DFT results

crystal	case	functional	remark	result
β-Ga2O3 (C2/m) with Tl on 1.67% of the Ga sites (6.3×10²⁰ cm⁻³)	periodic array of neutral dopants, site beside 6 O, at the undoped r2SCAN lattice, site symmetry m, no spin-orbit coupling	DFT (r2SCAN)	not checked against measurements; another form is close in energy, and other methods may prefer it	root-mean-square matrix element for electron scattering by dopants, multiplied by the cell volume, at wavevector transfer 0.56 Å⁻¹ and 0.92 eV from the band edge 190 eV Å³
Te-site-doped 2H-MoTe2 (P63/mmc) with an atomic ratio O/(Te + O) of 1% (2.6×10²⁰ cm⁻³)	periodically doped bulk layered solid, neutral dopants, cell held at the pristine r2SCAN+rVV10 size and shape, no spin-orbit interaction	r2SCAN on r2SCAN+rVV10 geometries	not checked against measurements	root-mean-square matrix element for electron scattering by dopants, multiplied by the cell volume, at wavevector transfer 0.71 Å⁻¹ and 0.00 eV from the band edge 38 eV Å³
cubic ZnS (F-43m) with a 6.25% Cl fraction on the S sublattice (1.6×10²¹ cm⁻³)	neutral dopants on a regular lattice, r2SCAN cell of the dopant-free crystal, SOC off	HSE06 on r2SCAN geometries	not checked against measurements	root-mean-square matrix element for electron scattering by dopants, multiplied by the cell volume, at wavevector transfer 1.17 Å⁻¹ and 1.21 eV from the band edge 41 eV Å³
wurtzite CdS (P6₃mc) in which 2.78% of the S sites hold I, a dopant density of 5.5×10²⁰ cm⁻³	periodic dopant array, charge state q = 0, cell fixed to the undoped r2SCAN+rVV10 lattice, no SOC	HSE06 on r2SCAN geometries	not checked against measurements	root-mean-square matrix element for electron scattering by dopants, multiplied by the cell volume, at wavevector transfer 0.47 Å⁻¹ and 0.85 eV from the band edge 39 eV Å³
Zn2SnO4 (P4122):W_Sn 12.5%, 1.5×10²¹ cm⁻³	neutral dopants on a regular lattice, r2SCAN cell of the dopant-free crystal, SOC off	DFT (r2SCAN)	not checked against measurements; dopant states pin the Fermi level, so the carrier count is an estimate	root-mean-square matrix element for electron scattering by dopants, multiplied by the cell volume, at wavevector transfer 0.81 Å⁻¹ and 1.69 eV from the band edge 43 eV Å³
rutile GeO2 (P42/mnm) with a 2.08% Cl fraction on the O sublattice (1.5×10²¹ cm⁻³)	neutral dopants on a regular lattice, r2SCAN cell of the dopant-free crystal, SOC off	DFT (r2SCAN)	not checked against measurements	root-mean-square matrix element for electron scattering by dopants, multiplied by the cell volume, at wavevector transfer 0.73 Å⁻¹ and 1.54 eV from the band edge 66 eV Å³
crystalline Si3Ge (P-4m2) with 3.8×10²⁰ cm⁻³ of Pb impurities at 3.12% Ge-site occupancy	ordered alloy, periodically repeated neutral dopants, lattice constants fixed at the undoped r2SCAN values, no SOC	DFT (r2SCAN)	not checked against measurements	root-mean-square matrix element for electron scattering by dopants, multiplied by the cell volume, at wavevector transfer 0.57 Å⁻¹ and 0.21 eV from the band edge 17 eV Å³
W-substituted Zn2SnO4 (P4122) (6.25% Sn-site substitution, [W] = 7.7×10²⁰ cm⁻³)	neutral dopants on a regular lattice, r2SCAN cell of the dopant-free crystal, SOC off	LAK on r2SCAN geometries	not checked against measurements; dopant states pin the Fermi level, so the carrier count is an estimate	root-mean-square matrix element for electron scattering by dopants, multiplied by the cell volume, at wavevector transfer 0.63 Å⁻¹ and 1.11 eV from the band edge 41 eV Å³
phosphorus-doped GaAs (F-43m) with a dopant concentration of 6.9×10²⁰ atoms/cm³ (3.12% of the arsenic replaced)	neutral dopants on a regular lattice, r2SCAN cell of the dopant-free crystal, SOC off	TASK on r2SCAN geometries	not checked against measurements	root-mean-square matrix element for electron scattering by dopants, multiplied by the cell volume, at wavevector transfer 0.96 Å⁻¹ and 0.42 eV from the band edge 10 eV Å³
crystalline Si3Ge (P-4m2) with 3.8×10²⁰ cm⁻³ of Pb impurities at 1.04% Si-site occupancy	ordered alloy, periodic neutral dopants, 2Si+2Ge neighbor site, undoped r2SCAN lattice parameters, site sym. mm2, w/o SOC	DFT (r2SCAN)	not checked against measurements; another form is close in energy, and other methods may prefer it	root-mean-square matrix element for electron scattering by dopants, multiplied by the cell volume, at wavevector transfer 0.57 Å⁻¹ and 0.21 eV from the band edge 38 eV Å³
β-Ga2O3 (C2/m) with V on 4.17% of the Ga sites (1.6×10²¹ cm⁻³)	periodic array of neutral dopants, site beside 6 O, at the undoped r2SCAN lattice, site symmetry m, no spin-orbit coupling	DFT (r2SCAN)	not checked against measurements	root-mean-square matrix element for electron scattering by dopants, multiplied by the cell volume, at wavevector transfer 0.67 Å⁻¹ and 1.21 eV from the band edge 44 eV Å³
GaN (space group P63mc) doped with 2.7×10²¹ cm⁻³ In (6.25% of the Ga sublattice)	neutral dopants on a regular lattice, r2SCAN cell of the dopant-free crystal, SOC off	DFT (r2SCAN)	not checked against measurements	root-mean-square matrix element for electron scattering by dopants, multiplied by the cell volume, at wavevector transfer 0.61 Å⁻¹ and 1.21 eV from the band edge 38 eV Å³
MgZnO2 (Pmc21) with Al replacing 6.25% of the Mg atoms, i.e. 1.3×10²¹ Al atoms per cm³	ordered alloy, periodically repeated neutral dopants, lattice constants fixed at the undoped r2SCAN values, no SOC	HSE06 on r2SCAN geometries	not checked against measurements	root-mean-square matrix element for electron scattering by dopants, multiplied by the cell volume, at wavevector transfer 0.74 Å⁻¹ and 1.26 eV from the band edge 31 eV Å³
cubic SrTiO3 (Pm-3m) with a 6.25% Nb fraction on the Ti sublattice (1.0×10²¹ cm⁻³)	neutral dopants on a regular lattice, r2SCAN cell of the dopant-free crystal, SOC off	TASK on r2SCAN geometries	not checked against measurements; forms that distort the whole host were lower	root-mean-square matrix element for electron scattering by dopants, multiplied by the cell volume, at wavevector transfer 0.80 Å⁻¹ and 0.09 eV from the band edge 23 eV Å³